ωB97M-V//ωB97X-D3(BJ) gives gaseous Ru(C4H6) (name: (butadiene)ruthenium) an energy of the relaxed cation relative to the cation at the neutral geometry of -0.15 eV and an anion energy change on optimisation from the neutral molecule's geometry of -0.01 eV. ωB97M-V//ωB97X-D3(BJ) predicts that gaseous Y(OH)2 (name: dihydroxoyttrium) has an energy of the relaxed cation relative to the cation at the neutral geometry of -0.10 eV and an anion energy change on optimisation from the neutral molecule's geometry of -0.02 eV. ωB97M-V//ωB97X-D3(BJ) predicts that gaseous GaMe(NHMe) (name: methyl(methylamido)gallium) has an energy of the relaxed cation relative to the cation at the neutral geometry of -1.24 eV and an anion energy change on optimisation from the neutral molecule's geometry of -0.42 eV. ωB97M-V//ωB97X-D3(BJ) gives gaseous Ga(NMe2) (name: (dimethylamido)gallium) an energy of the relaxed cation relative to the cation at the neutral geometry of -0.51 eV.